Simulation summary

We ran HSE06 ΔSCF on r²SCAN+rVV10 geometries on an O atom (in C3H10AlN2O; bonded to C and Al; accepting 2 H bonds from N) of the adsorbed product of the step N-AlMe(OiPr)* + N2H4 → N-Al(OiPr)(NHNH2)* + CH4 (earlier: AlMe2(OiPr) monomer binds at N-H and loses Me as CH4) on AlN(10-10), with one NH2 on each top Al and one H on each top N (coverage 1.08 per nm²) (remark: not checked against measurements; the product may have lower forms) and found that its core-level O 1s binding-energy shift (relative to O bonded to C and Al in gaseous AlMe2(OiPr)) is -1.62 eV. When an O atom (of a hydroxyl; neighbours In at 2.17 Å (which has 6 O), In at 2.23 Å (5 O); H at 0.986 Å; 0.99 Å from the defect) at interstitial H (charge -1; as a hydroxyl; nearest metals In at 2.7 Å, In at 2.7 Å, In at 2.7 Å, In at 2.8 Å and Ga at 3.1 Å) in amorphous In-Ga-Zn oxide (In:Ga:Zn = 3:1:1) is calculated with HSE06 ΔSCF on r²SCAN geometries (remark: a learned potential made the glass; metals trap two of the electrons, and in HSE06 such forms are almost never as stable as charge +1; includes a lasting rearrangement of the glass; without the cell's charged background, about 0.2 eV higher per unit of positive charge), the core-level O 1s binding-energy shift (relative to its element's mean in the defect-free film) is 0.78 eV. We ran HSE06 ΔSCF on r²SCAN geometries on a complex of substitutional tungsten on the indium site and substitutional zinc on the indium site (WIn–ZnIn) in bixbyite indium(III) oxide (#206) (charge +2, on the In site with 6 O at 2.13 to 2.23 Å, atom: O with 1 W at 1.83 Å and 2 In at 2.37 Å, 1.8 Å from the defect) (remark: such values missed their lab check) and found that its core-level O 1s binding-energy shift (relative to the perfect crystal) is 1.63 eV. When an O atom (bonded to H and C; donating an H bond to O) of intact adsorbed HCOOH on (010) β-Ga2O3 hydroxylated to 5.8 bridging and 5.8 terminal OH/nm² (areal coverage of 0.73 per square nanometer) is calculated with HSE06 ΔSCF on r²SCAN+rVV10 geometries (remark: not checked against measurements; partly dissociated, with a bond stretched by over 18%; at best metastable, as a reacted form is lower), the core-level O 1s binding-energy shift (relative to O bonded to H and C in gaseous HCOOH) is -2.47 eV. We ran r²SCAN ΔSCF on an O atom (neighbours In at 2.11 Å (which has 5 O), In at 2.14 Å (5 O), In at 2.25 Å (5 O), In at 2.55 Å (5 O); 2.35 Å from the defect) at an O vacancy (charge +2; the missing O was bonded to 3 In; nearest metals In at 2.2 Å, In at 2.3 Å, In at 2.4 Å, Ga at 3.6 Å and Ga at 3.8 Å) in amorphous In-Ga mixed oxide with a molar In-to-Ga ratio of 3:1 (remark: not checked against measurements; a learned potential made the glass; includes a lasting rearrangement of the glass; without the cell's charged background, about 0.2 eV higher per unit of positive charge) and found that its core-level O 1s binding-energy shift (relative to its element's mean in the defect-free film) is 0.69 eV. We ran HSE06 ΔSCF on an O atom (bonded to 2 Si at 1.60 to 1.63 Å with an angle of 136°; 4.9 Å from the defect's centre; 1.7 Å into the amorphous SiO2 from the SiO2/HfO2 interface nearest the channel's upper face) at an O vacancy (charge 0; 0.1 Å into the amorphous HfO2 from the SiO2/HfO2 interface nearest the channel's upper face) in a stack of HfO2/SiO2 on Si(001) (remark: atoms' shifts narrowly missed their lab check; one small model of the interface; includes a wider rearrangement of the stack; atoms move off their sites) and found that its core-level O 1s binding-energy shift (relative to the mean line inside the amorphous SiO2 on the channel's upper face without the defect) is -0.09 eV. We ran PBEsol ΔSCF on r²SCAN geometries on a complex of substitutional scandium on the hafnium site and an oxygen vacancy defect (ScHf–VO) in ordered Hf0.5Zr0.5O2 (#7) (polar orthorhombic phase, Hf and Zr in alternate (001) planes, charge +1, on the O site with 2 Hf at 2.04 to 2.13 Å and 1 Zr at 2.17 Å, atom: O with 1 Hf at 2.05 Å, 1 Sc at 2.13 Å and 1 Zr at 2.18 Å, 2.1 Å from the defect) (remark: such values missed their lab check) and found that its core-level O 1s binding-energy shift (relative to the same site in the perfect crystal) is 0.10 eV and its core-level O 1s binding-energy shift (relative to the mean over O's sites in the perfect crystal) is -0.12 eV. We ran PBEsol ΔSCF on r²SCAN+rVV10 geometries on an O atom (in C2H3Cl2HfO2; bonded to C and Hf; one of 2 alike) of the adsorbed product of the step O-HfCl3* + AcOH → O-HfCl2(OAc)* + HCl (earlier: HfCl4 binds at O-H and loses Cl as HCl) on α-cristobalite SiO2(101) slab with single (Q3) silanols at a coverage of 4.9 nm⁻² (areal coverage of 0.61 per square nanometer) (remark: not checked against measurements; the product may have lower forms) and found that its core-level O 1s binding-energy shift (relative to O bonded to C in gaseous AcOH) is -0.06 eV. When an O atom (in MoO2; bonded to Mo) of the adsorbed product of the step O-H* + O-MoO2Cl* → (O)2MoO2* + HCl (earlier: MoO2Cl2 binds at O-H and loses Cl as HCl) on hydroxylated monoclinic HfO2(001), with 7.6 bridging OH per nm² (coverage 0.95 per nm²) is calculated with PBEsol ΔSCF on r²SCAN+rVV10 geometries (remark: not checked against measurements; the product may have lower forms), the core-level O 1s binding-energy shift (relative to O bonded to Mo in gaseous MoO2Cl2) is -2.64 eV. When a complex of substitutional hafnium on the zirconium site and an oxygen vacancy defect (HfZr–VO) in monoclinic zirconium dioxide (#14) (charge 0, on the O site with 4 Zr at 2.15 to 2.27 Å, atom: O with 1 Hf at 2.11 Å and 3 Zr at 2.15 to 2.32 Å, 2.1 Å from the defect) is calculated with PBEsol ΔSCF on r²SCAN geometries (remark: such values missed their lab check), the core-level O 1s binding-energy shift (relative to the same site in the perfect crystal) is 0.02 eV and the core-level O 1s binding-energy shift (relative to the mean over O's sites in the perfect crystal) is 0.25 eV. We ran r²SCAN ΔSCF on an O atom (neighbours Ga at 1.80 Å (which has 4 O), Zn at 1.91 Å (4 O), Zn at 1.95 Å (5 O)) in amorphous Ga-Zn mixed oxide with a molar Ga-to-Zn ratio of 1:1 (pristine structure from quench run 6) (remark: not checked against measurements; a learned potential made the glass) and found that its core-level O 1s binding-energy shift (relative to its element's mean in the defect-free film) is -0.49 eV. We ran PBEsol ΔSCF on r²SCAN+rVV10 geometries on an O atom (in ClMoO2; bonded to Mo, and to 3 W of the surface) of reacted MoO2Cl2 (split into ClMoO2 (on W) and Cl (on W)) on W(110)-(2×1)-O (θ = 1/2, 3-fold hollow sites) (areal coverage of 0.88 per square nanometer) (remark: not checked against measurements; other products may be lower) and found that its core-level O 1s binding-energy shift (relative to O bonded to Mo in gaseous MoO2Cl2, after adding the adsorbate-free surface's work function) is -2.30 eV. We ran HSE06 ΔSCF on an O atom (bonded to 2 Ga at 1.83 to 1.87 Å and 1 Zn at 2.04 Å; 2.1 Å from the defect's centre; 2.2 Å into the amorphous InGaZnO4 from the interface) at an O vacancy (charge +2; 3.9 Å into the amorphous InGaZnO4 from the interface) in a stack of a-Al2O3/a-InGaZnO4 stack (remark: atoms' shifts narrowly missed their lab check; one small model of the interface; includes a wider rearrangement of the stack; an unsure alignment) and found that its core-level O 1s binding-energy shift (relative to the same atom without the defect) is 0.94 eV. When an O atom (bonded to 2 Ta at 1.87 to 1.92 Å with an angle of 157°; 3.4 Å from the defect's centre; 5.2 Å into the amorphous Ta2O5 from the electrode's outer plane) at N on O's site (2.0 Å into the amorphous Ta2O5 from the electrode's outer plane) in a stack of amorphous Ta2O5 film with TiN(001) top and bottom electrodes and 5.2 × 10¹⁴ cm⁻² of extra oxygen is calculated with PBEsol ΔSCF on r²SCAN geometries (remark: atoms' shifts narrowly missed their lab check; one small model of the interface; the shift's zero is unsure by a few tenths of an eV), the core-level O 1s binding-energy shift (relative to the mean line 3 to 5.5 Å from the metal in the amorphous Ta2O5 without the defect) is -0.16 eV, the initial-state part of the O 1s shift (relative to the mean line 3 to 5.5 Å from the metal in the amorphous Ta2O5 without the defect) is -0.18 eV and the final-state (screening) part of the O 1s shift (relative to the mean line 3 to 5.5 Å from the metal in the amorphous Ta2O5 without the defect) is 0.02 eV. We ran PBEsol ΔSCF on r²SCAN geometries on a complex of substitutional nitrogen on the oxygen site and substitutional phosphorus on the silicon site (NO–PSi) in zirconium silicate (#141) (charge 0, atom: O with 1 P at 1.57 Å and 2 Zr at 2.21 to 2.31 Å, 1.6 Å from the defect) (remark: such values missed their lab check) and found that its core-level O 1s binding-energy shift (relative to the perfect crystal) is 0.60 eV. We ran HSE06 ΔSCF on r²SCAN geometries on an O atom (of a hydroxyl; neighbours In at 2.12 Å (which has 6 O), In at 2.24 Å (4 O), In at 2.50 Å (6 O); H at 1.003 Å; 1.0 Å from the defect) at interstitial H (charge -1; as a hydroxyl; nearest metals Zn at 2.4 Å, In at 2.6 Å, In at 2.9 Å, In at 3.0 Å and In at 3.0 Å) in amorphous In-Zn oxide (In:Zn = 5:1) (remark: a learned potential made the glass; the structure isn't a minimum in HSE06; it may ionize in a larger cell; metals trap two of the electrons, and in HSE06 such forms are almost never as stable as charge +1; includes a lasting rearrangement of the glass; without the cell's charged background, about 0.2 eV higher per unit of positive charge) and found that its core-level O 1s binding-energy shift (relative to its element's mean in the defect-free film) is 0.88 eV.